First-principles data

zinc tin nitride (Pmc2_1, No. 26); r2SCAN meta-GGA; total energy with respect to the Pna21-ordered phase: 0.796 meV atom⁻¹
zinc germanium nitride (Pmc2_1, No. 26); GGA-PBEsol; total energy with respect to the Pna21-ordered phase: 22.32 meV atom⁻¹